Computed values

| compound | space group | theory | states at the Fermi level [per eV per atom] |
|---|---|---|---|
| cubic La₆CoSn₂ | Fm3̄m, #225 | r²SCAN | 0.63 |
| hexagonal Y₃RhPd₂Sn₃ | P6̄2m, #189 | r²SCAN | 0.38 |
| tetragonal TiPd₅Cu₂ | I4/mmm, #139 | r²SCAN | 0.28 |
| monoclinic Ta₂WMo₆ | C2/m, #12 | r²SCAN | 0.46 |